{"formula": "RuPS", "sg": "P2_1/c", "case": "Cl(S), in the growth that favours it most", "xc": "r²SCAN with HSE06 band edges", "formation energy with Fermi level in mid gap [eV]": 1.56}
{"formula": "LaAgOS", "sg": "P4/nmm", "case": "v(O), in the growth that favours it most", "xc": "r²SCAN with HSE06 band edges", "remark": "further charges may be stable; The perfect crystal gains by a distortion that a defect or a carrier set off in another calculation, so it is probably unstable at 0 K, and these numbers are for the undistorted form", "formation energy with Fermi level in mid gap [eV]": 1.62}
{"formula": "ordered ZnSe0.5S0.5", "sg": "R3m", "case": "v(Se), in the growth that favours it most", "xc": "r²SCAN with HSE06 band edges", "formation energy with Fermi level in mid gap [eV]": 1.99}
{"formula": "ordered Ga0.5Al0.5P", "sg": "P-4m2", "case": "v(Ga), in the growth that favours it most", "xc": "r²SCAN with HSE06 band edges", "remark": "further charges may be stable", "formation energy with Fermi level in mid gap [eV]": 3.43}
{"formula": "Y2Hf2O5Se2", "sg": "I4/mmm", "case": "F(Se), in the growth that favours it most", "xc": "r²SCAN with HSE06 band edges", "formation energy with Fermi level in mid gap [eV]": 0.48}
{"formula": "Ca4Bi2O", "sg": "I4/mmm", "case": "interstitial Bi, in the growth that favours it most", "xc": "r²SCAN+rVV10 with HSE06 band edges", "formation energy with Fermi level in mid gap [eV]": 2.75}
{"formula": "ZnSnSbAs", "sg": "Cc", "case": "Al(Zn), in the growth that favours it most", "xc": "r²SCAN+rVV10 with HSE06 band edges", "formation energy with Fermi level in mid gap [eV]": 0.55}
{"formula": "Ir3Si5", "sg": "P2_1/c", "case": "Sb(Si), site 4e at 0.45 0.22 0.31, in the growth that favours it most", "xc": "r²SCAN with HSE06 band edges", "remark": "further charges may be stable", "formation energy with Fermi level in mid gap [eV]": 1.24}
{"formula": "ordered Mg0.75Zn0.25S", "sg": "P-43m", "case": "Mg(i), in the growth that favours it most", "xc": "r²SCAN with HSE06 band edges", "remark": "further charges may be stable", "formation energy with Fermi level in mid gap [eV]": 1.46}
{"formula": "Hf2RhIrAs2", "sg": "Pm", "case": "C(As), site 1b at 0.12 0.5 0.88, in the growth that favours it most", "xc": "r²SCAN with HSE06 band edges", "remark": "further charges may be stable", "formation energy with Fermi level in mid gap [eV]": 5.14}
{"formula": "BaNbSbO6", "sg": "P-31c", "case": "O(i), in the growth that favours it most", "xc": "r²SCAN with HSE06 band edges", "formation energy with Fermi level in mid gap [eV]": 1.77}
{"formula": "NaTa3O8", "sg": "Ibam", "case": "Ti(Ta), site 8j at 0.24 0.26 0, in the growth that favours it most", "xc": "r²SCAN with HSE06 band edges", "formation energy with Fermi level in mid gap [eV]": 0.77}
{"formula": "Sr2PO3N", "sg": "Pnma", "case": "N vacancy, in the growth that favours it most", "xc": "r²SCAN with HSE06 band edges", "formation energy with Fermi level in mid gap [eV]": 1.10}
{"formula": "Sr3AlAs3", "sg": "Cmce", "case": "O(As), site 8f at 0 0.21 0.4, in the growth that favours it most", "xc": "r²SCAN+rVV10 with HSE06 band edges", "formation energy with Fermi level in mid gap [eV]": 1.07}
{"formula": "tetragonal F7K3Zn2", "sg": "I4/mmm", "case": "K-on-Zn antisite defect, in the growth environment that most promotes this defect", "xc": "r²SCAN with HSE06 band edges", "remark": "further charges may be stable", "formation energy with Fermi level in mid gap [eV]": 0.49}
{"formula": "MgSiAsP", "sg": "Cc", "case": "v(As), in the growth that favours it most", "xc": "r²SCAN with HSE06 band edges", "formation energy with Fermi level in mid gap [eV]": 2.85}